First-principles data

tantalum tungsten nitride TaWN (space group #156) by PET-OMAD-S (machine-learned potential) -> bulk modulus 304 GPa
tetragonal rutile tin(IV) oxide, initial structure: Imma by GGA-PBEsol -> bulk modulus 198 GPa [observed: bulk modulus 203 GPa (polycrystal, 293 K, adiabatic)]